Computed values

When a Si-for-Hf substitution adjacent to a Zr-for-Hf substitution (SiHf–ZrHf) in orthorhombic HfO₂ (Pca2₁, #29) (charge -1, spin 1/2, about C1 symmetry, nucleus: Zr with 7 O at 2.06 to 2.26 Å, part of the defect, 3.26 Å from the atom with the most spin) is calculated with DD-PBE0 on HSE06 geometries (remark: the isotropic part is numerically unsure by about 3 MHz; the electron may be partly the host's own; the isotropic part lacks core polarization), the isotropic ⁹¹Zr hyperfine coupling a is 2.00 MHz.
When S on O's site in monoclinic ZrO2 (P21/c) (charge -1, spin 1/2, on the O site with 3 Zr at a mean 2.09 Å, about C1 symmetry, nucleus: Zr with 7 O at 2.07 to 2.28 Å, 3.17 Å from the atom with the most spin) is calculated with r2SCAN on HSE06 geometries (remark: hardly checked against measurements for such a metal; much of the isotropic part may be the PAW potential's error; the isotropic part is numerically unsure by about 3 MHz; the orbital term is left out, and may be large; the isotropic part lacks core polarization; in a test radical the isotropic part was over 25% off the all-electron value), the isotropic ⁹¹Zr hyperfine coupling a is 28.6 MHz.
We ran DD-PBE0 on HSE06 geometries on La on Hf's site next to Sc on Hf's site in HfZrO4 (Pc) (polar orthorhombic phase, Hf and Zr in alternate (001) planes, charge -1, spin 1/2, about C1 symmetry, nucleus: Zr with 7 O at 2.02 to 2.29 Å, 2.09 Å from the atom with the most spin) (remark: this charge is never the stable one; the isotropic part is numerically unsure by about 3 MHz; the isotropic part lacks core polarization) and found that its isotropic ⁹¹Zr hyperfine coupling a is 14.0 MHz.
When N on O's site next to P on Si's site in ZrSiO4 (I41/amd) (charge +1, spin 1/2, about Cs symmetry, nucleus: Zr with 7 O at 2.09 to 2.30 Å and 1 N at 2.26 Å, 2.26 Å from the atom with the most spin) is calculated with r2SCAN on HSE06 geometries (remark: the isotropic part is numerically unsure by about 3 MHz; the isotropic part lacks core polarization; in a test radical the isotropic part was over 25% off the all-electron value), the isotropic ⁹¹Zr hyperfine coupling a is 12.1 MHz.
When Zr on Al's site next to interstitial H in wurtzite AlN (P63mc) (charge -1, spin 1/2, about Cs symmetry, nucleus: Zr with 1 H at 1.85 Å and 5 N at 2.09 to 2.81 Å, part of the defect and with the most spin) is calculated with DD-PBE0 on HSE06 geometries (remark: hardly checked against measurements for such a metal; much of the isotropic part may be the PAW potential's error; the isotropic part is numerically unsure by about 3 MHz; the orbital term is left out, and may be large; the isotropic part lacks core polarization), the isotropic ⁹¹Zr hyperfine coupling a is 79.3 MHz.